First-principles data

Compound, System, Functional, Result
gaseous SnMe2Et⁻, "singlet, anion of: ethyldimethyltin", ωB97X-D3(BJ), Sn–C interatomic distance (central atom to ligand) 2.231 Å; smallest angle subtended at tin by two bonded carbon atoms 93 °; largest C–Sn–C bond angle 94 °
gaseous SnMeI⁻, "doublet, anion of: iodo(methyl)tin", ωB97X-D3(BJ), internuclear separation R(Sn–C) 2.221 Å; internuclear separation R(Sn–I) 2.839 Å; carbon–tin–iodine angle 92 °
gaseous SnMe3Cl, name: chlorotrimethyltin, ωB97X-D3(BJ), Sn–C interatomic distance (central atom to ligand) 2.121 Å; internuclear separation R(Sn–Cl) 2.348 Å; C–Sn–C interatomic angle 114 °; carbon–tin–chlorine angle 105 °
gaseous SnMeBr2⁻, "singlet, anion of: dibromo(methyl)tin", ωB97X-D3(BJ), internuclear separation R(Sn–C) 2.194 Å; Sn–Br interatomic distance (central atom to ligand) 2.632 Å; Br–Sn–Br interatomic angle 98 °; bromine–tin–carbon angle 92 °
gaseous SnMe2⁻, "doublet, anion of: dimethyltin", ωB97X-D3(BJ), Sn–C interatomic distance (central atom to ligand) 2.241 Å; C–Sn–C interatomic angle 91 °
gaseous SnMeI2, name: diiodo(methyl)tin, ωB97X-D3(BJ), internuclear separation R(Sn–C) 2.151 Å; Sn–I interatomic distance (central atom to ligand) 2.655 Å; carbon–tin–iodine angle 107 °; I–Sn–I interatomic angle 107 °
gaseous SnMeCl⁺, "doublet, cation of: chloro(methyl)tin", ωB97X-D3(BJ), internuclear separation R(Sn–C) 2.223 Å; internuclear separation R(Sn–Cl) 2.260 Å; carbon–tin–chlorine angle 109 °
gaseous SnMeF3, -, PBE0-D3(BJ), Sn-C bond length (central atom to ligand) 2.104 Å; Sn-F bond length (central atom to ligand) 1.900 Å; intrinsic atomic orbital charge on the central Sn 1.97 e; QTAIM charge on the central Sn 2.37 e
gaseous SnEt3Cl, name: chlorotriethyltin, ωB97X-D3(BJ), Sn–C interatomic distance (central atom to ligand) 2.129 Å; internuclear separation R(Sn–Cl) 2.356 Å; smallest angle subtended at tin by two bonded carbon atoms 114 °; largest C–Sn–C bond angle 115 °; carbon–tin–chlorine angle 104 °
gaseous SnMe3(OiPr)⁺, "doublet, cation of: isopropoxotrimethyltin", ωB97X-D3(BJ), Sn–C interatomic distance (central atom to ligand) 2.106 Å; internuclear separation R(Sn–O) 2.194 Å; C–Sn–C interatomic angle 118 °; smallest C–Sn–O valence angle 96 °; largest C–Sn–O bond angle 101 °
gaseous Sn(vinyl)2, name: divinyltin, ωB97X-D3(BJ), Sn–C interatomic distance (central atom to ligand) 2.156 Å; C–Sn–C interatomic angle 96 °
gaseous SnMe(NMe2)2⁺, "singlet, cation of: bis(dimethylamido)(methyl)tin", ωB97X-D3(BJ), Sn–C interatomic distance (central atom to ligand) 2.094 Å; Sn–N interatomic distance (central atom to ligand) 1.937 Å; smallest C–Sn–N valence angle 120 °; largest C–Sn–N bond angle 121 °; N–Sn–N interatomic angle 119 °
gaseous SnEt3⁺, "singlet, cation of: triethyltin", ωB97X-D3(BJ), Sn–C interatomic distance (central atom to ligand) 2.114 Å; C–Sn–C interatomic angle 120 °
gaseous SnMe2(OH)⁻, "singlet, anion of: hydroxodimethyltin", ωB97X-D3(BJ), Sn–C interatomic distance (central atom to ligand) 2.232 Å; internuclear separation R(Sn–O) 2.081 Å; C–Sn–C interatomic angle 92 °; carbon–tin–oxygen angle 95 °